Crystal & Symmetry & measured & Theory & Formation energy per atom [eV atom⁻¹] \\
\hline
Bi$_{8}$Ca$_{8}$Cl$_{48}$CuK$_{7}$ & P1 & - & HSEsol & -1.78 \\
Yb4Ni2C5 & Pmm2 & - & r2SCAN meta-GGA & -0.29 \\
Si$_{2}$Zr$_{3}$ & P4/mbm & formation enthalpy = -92 kcal/mol (tetragonal) & r2SCAN meta-GGA & -0.93 \\
Bi$_{6}$Ca$_{5}$Tl$_{2}$ & Pbam & - & r2SCAN+rVV10 & -0.70 \\
Fe2VGa & Fm-3m & - & DFT-LDA & -0.36 \\
TbRh3B2 & P6/mmm & - & r2SCAN meta-GGA & -0.79 \\
double perovskite Ba$_{2}$O$_{6}$ScTa & Fm$\bar{3}$m & - & r2SCAN+rVV10 & -3.58 \\
BiNi$_{2}$O$_{6}$Pb & R3 & - & r2SCAN+U & -1.15 \\